Calculated properties

r2SCAN+rVV10 gives a substrate-free HfO<sub>2</sub> film 6 cation layers thick, cut parallel to the (010) plane of the monoclinic P21/c crystal (with 4 H2O taken up on each face per 26 Å² cell) (remark: not checked against measurements) an effective co-ordination number of cation layer 1, counting inwards from each face and averaging the two of 6.8, an effective co-ordination number of cation layer 2, counting inwards from each face and averaging the two of 6.8 and an effective co-ordination number of cation layer 3, counting inwards from each face and averaging the two of 6.8.

harmonic transition-state theory on RPBE//rev-vdW-DF2 gives the dissociation step *Si(CH₃)(CHCH₂) → *SiCH₃ + *CH₂CH on the (111) facet of Cu (remark: the saddle has no imaginary mode on a rigid slab) a decadic logarithm of the forward rate coefficient in s⁻¹ at 200 °C of 5.5, a decadic logarithm of the forward rate coefficient in s⁻¹ at 300 °C of 6.7, a decadic logarithm of the forward rate coefficient in s⁻¹ at 400 °C of 7.6 and a log10 of the reverse rate coefficient in s⁻¹ per surface site at 300 °C, for unit coverages of the reacting species of 11.8.

PBEsol gives polar orthorhombic (Pca21) Hf0.5Zr0.5O2 with Al on 12.5% of the cation sites, Ge on 6.25% of the cation sites and compensating vacancies on 3.12% of the O sites (stress-free, one quasi-random Hf13Zr13Al4Ge2O62 cell) (remark: not checked against measurements; the polar phase is strongly distorted) a calculated energy band gap (counting any defect levels) of 3.5 eV.

ωB97M-V//r2SCAN+rVV10 predicts that the etch step H(g) → H (on its neighbour O), with none of the surface's bonds parted (the first reaction of H• near the Si-O back bond of (*O)2(*S)SiF; S in place of one of the site's O neighbours) on hydroxylated α-cristobalite SiO<sub>2</sub>(101) with 4.9 single silanols per nm² (1.63 nm² cell) (remark: r2SCAN+rVV10 missed its lab check on barriers; another bond may react more easily; semilocal DFT tends to lower or remove radicals' barriers) has an activation barrier relative to the adsorbed state of 1.73 eV, a transition-state energy relative to the separated reactants of 1.77 eV, a reverse reaction barrier of 0.89 eV and a highest overall barrier between any state and a later state on the energy profile of 1.77 eV.

LAK on r2SCAN geometries gives an O atom (neighbours Ga at 1.82 Å (which has 3 O), Ga at 1.88 Å (4 O), In at 2.21 Å (5 O); 2.78 Å from the defect) at an O vacancy (charge +1; the missing O was bonded to 2 In and 1 Ga; nearest metals Ga at 1.9 Å, In at 2.0 Å, In at 2.5 Å, Ga at 3.3 Å and In at 3.7 Å) in low-density amorphous structure of InGaZnO<sub>4</sub> at 4.75 grams per cubic centimetre (remark: not checked against measurements; a learned potential made the glass; this form is never the stable one in HSE06) a ¹⁷O isotropic hyperfine coupling constant of -39.5 MHz, a ¹⁷O hyperfine tensor eigenvalue closest to zero of -27.1 MHz, a ¹⁷O hyperfine principal value (intermediate in magnitude) of -27.6 MHz and a largest-magnitude principal component of the oxygen-17 hyperfine interaction of -63.7 MHz.

B2GP-PLYP-D3(BJ)//ωB97X-D3(BJ) predicts that the gas-phase dissociative electron attachment e⁻ + Ge(dmamp)2 → Ge(dmamp) + dmamp⁻ (dmamp: 1-dimethylamino-2-methyl-2-propoxo) (remark: not checked against measurements) has an E<sub>th</sub> (thermochemical, 0 K) of 2.27 eV.

r2SCAN predicts that cubic GaAs [F-43m] (in biaxial tension in (111), equal strains in the plane, free along its normal) has an E<sub>strain</sub> at 12% biaxial strain of 254.4 meV/atom, an E<sub>strain</sub> at 14% biaxial strain of 327.7 meV/atom, an E<sub>strain</sub> at 16% biaxial strain of 405.0 meV/atom, an E<sub>strain</sub> at 18% biaxial strain of 485.1 meV/atom, an E<sub>strain</sub> at 20% biaxial strain of 566.9 meV/atom and an E<sub>strain</sub> at 22% biaxial strain of 649.5 meV/atom.

PBEsol ΔSCF on r2SCAN+rVV10 geometries predicts that a Cl atom (bonded to Si; Cl-Si 2.20 Å; one of 2 alike) of intact adsorbed Si2Cl6 on amorphous Si<sub>3</sub>N<sub>4</sub> slab terminated by NH<sub>2</sub> (4.3 nm⁻²) and NH (4.3 nm⁻²) (coverage 0.86 per nm²) (remark: its lab check passed, but had no case like this; one small patch, and a learned potential made the glass; the surface is metastable, as it has a lower form) has a Cl 2p3/2 binding energy (referenced to the vacuum level of the adsorbate-free surface, calibrated to one measured line) of 202.61 eV.

r2SCAN+rVV10 gives ferroelectric t-PbTiO<sub>3</sub>(001) (P4mm) between (001)-oriented rhodium plates with no voltage across them (17 cation planes thick, ending in TiO2, fcc Rh strained to fit the film, abrupt single-domain model) (remark: not checked against measurements; carriers spilled into the film in r2SCAN+rVV10, so barriers and fields reflect a pinned band edge, not the interface) a P<sub>z</sub>(film center)/P<sub>z</sub>(bulk) of 81 %.

scalar-relativistic CCSD(T) predicts that a two-atom system of uncharged V and As in free space (lowest electronic state found, spin-unrestricted) (remark: unlike r2SCAN's) has a N<sub>α</sub> − N<sub>β</sub> at R = 1.5 Å of 2.

transition-state theory on r2SCAN+rVV10 predicts that the reaction P(SiH3)3(g) → P(SiH3)2* + SiH3* (dissociative adsorption) at two neighbouring rebonded atoms at a step's foot (bare Si and bare Si) on otherwise H-covered Si(001)-(2×1) with SB steps (rebonded) (4.73 nm² cell) (remark: this method missed its lab check on barriers) has a log10 k (s⁻¹) for barrier crossing from the adsorbed state, 400 °C of 12.0, a log10 k (s⁻¹) for barrier crossing from the adsorbed state, 600 °C of 12.1, a log10 k (s⁻¹) for barrier crossing from the adsorbed state, 800 °C of 12.2 and a log10 k (s⁻¹) for barrier crossing from the adsorbed state, 1000 °C of 12.2.

LC-ωPBE-D3(BJ)/SMD//B3LYP-D4 predicts that the aqueous oxidation of the Si-H bond of Si-H on the dimer of a nine-atom cage cut from Si(100) and capped with H (a cluster model of silicon) by H2O2 (3 further explicit waters, etchant at 1 mol/L, multistep oxidation) (remark: this method missed its lab check) has a free energy of the pre-reaction complex with respect to the isolated reactants at 25 °C of 25.0 kJ/mol, a Gibbs free energy of the first transition state (Si-O bond formation and 2 H transfers) relative to the separated reactants at 25 °C of 114.6 kJ/mol, a free energy of the adduct intermediate relative to the isolated reactants at 25 °C of 112.7 kJ/mol, a Gibbs energy at 25 °C of the 2nd TS (forming bond H–O, breaking bonds Si–H and O–O) minus that of the separated reactants of 160.2 kJ/mol and a relative free energy of the product complex (PC) at 25 °C, with the sum of the isolated reactants set to zero of -385.4 kJ/mol.

LAK on r2SCAN geometries predicts that an O atom (bonded to 3 In and 1 Zn; 3.86 Å from the defect) at an O vacancy holding one H (charge -1; as H on metal; the missing O was bonded to 3 In and 1 Zn; nearest metals Zn at 1.8 Å, In at 1.8 Å, In at 2.2 Å, Zn at 2.9 Å and In at 3.2 Å) in amorphous In-Zn oxide (In:Zn = 2:1) (remark: such values missed their lab check; a learned potential made the glass; it may ionize in a larger cell; metals trap two of the electrons, and in HSE06 such forms are almost never as stable as charge +1) has a ¹⁷O quadrupolar coupling constant C_Q of -1.13 MHz.

ωB97M-V with measured sublimation enthalpies predicts that the reaction Ru(CH2CHCHCH2)(PhEt)(g) + 4 CH3OH(g) → Ru(s) + 3 CH3CH2CHCH2(g) + 4 HCHO(g) (PhEt: ethylbenzene) (remark: this method missed its lab check) has a ΔH<sub>rxn</sub>(298 K) of 1.28 eV.

r2SCAN predicts that an O atom (bonded to 1 Ga and 2 Zn; 3.04 Å from the defect) at an O vacancy holding one H (charge -1; as H on metal; the missing O was bonded to 3 Ga; nearest metals Ga at 1.4 Å, In at 2.1 Å, Zn at 2.4 Å, Ga at 3.3 Å and Ga at 3.4 Å) in amorphous multicomponent oxide with In, Ga and Zn cations in a mole ratio of 1:3:2 (remark: not checked against measurements; a learned potential made the glass; metals trap two of the electrons, and in HSE06 such forms are almost never as stable as charge +1; without the cell's charged background, about 0.2 eV higher per unit of positive charge; with the core hole its sign may differ) has an initial-state O 1s binding energy relative to the average for oxygen in the defect-free film of -0.45 eV and a change in the atom's initial-state O 1s binding energy on introducing the defect of 0.02 eV.

scalar-relativistic r2SCAN predicts that an isolated pair of neutral Y and La atoms (lowest electronic state found, the interaction energy over the bare nuclei's repulsion) (remark: not checked against measurements; r2SCAN's free La atom has a configuration that isn't the lowest in CCSD(T)) has an interatomic screening function at 1.8 Å separation of 0.000555, an interatomic screening function at 2 Å separation of 0.000200, an interatomic screening function at 2.2 Å separation of -1.83e-06 and an interatomic screening function at 2.4 Å separation of -9.07e-05.